Calculated properties

Within r²SCAN with spin-orbit coupling, Pb2InS2I in R3m is found to have a r²SCAN spin-splitting energy ΔE at the VBM of 5 meV, a valence-band-edge Rashba constant calculated with r²SCAN of 0.32 eV Å, a single-axis spin fraction at the valence band edge in r²SCAN of 50 %, a conduction-band-edge spin splitting calculated with r²SCAN of 214 meV and a r²SCAN conduction-band-edge Rashba constant of 1.88 eV Å.